Calculated properties

4H-SiC, pair made of the C self-interstitial and the H interstitial, net spin 0 μB at charge +1 and 1 μB at charge 0; DFT (r2SCAN) (remark: this method missed its lab check); transition level above valence band (+1/0) 0.96 eV; transition level below conduction band (+1/0) 1.64 eV
polar orthorhombic (Pca21) HfO2 with Ti on 6.25% of the cation sites, (001) film at +1% biaxial strain, one quasi-random Hf30Ti2O64 cell, uniform polarization reversal with the polar and spacer layers swapping roles; DFT (PBEsol) (remark: not checked against measurements); energy of the reversed state relative to the start, with the dopants left in place 0.0 meV per formula unit; spontaneous polarization (half the charge switched along c) 49.8 μC/cm²
amorphous InGaZnO_x (In/Ga/Zn molar ratio 5/1/3), 96 O atoms, defect-free, quenched sample 5; DFT (r2SCAN) (remark: such values missed their lab check; a learned potential made the glass); mean size of the quadrupole coupling C_Q of ¹⁷O (over all) 2.99 MHz; mean size of the quadrupole coupling C_Q of ¹⁷O (over the 29 bonded to 3 metals) 4.41 MHz; mean size of the quadrupole coupling C_Q of ¹⁷O (over the 66 bonded to 4 metals) 2.38 MHz
MoSi$_{2}$ (I4/mmm), bound F–vacancy pair, with the vacancy on the Si site,; PBEsol on rescaled r2SCAN geometries (remark: not checked against measurements); log10 of the vacancies per host atom needed to trap half of the F (100 °C) -57.8; log10 of the vacancies per host atom needed to trap half of the F (400 °C) -32.1; log10 of the vacancies per host atom needed to trap half of the F (800 °C) -20.2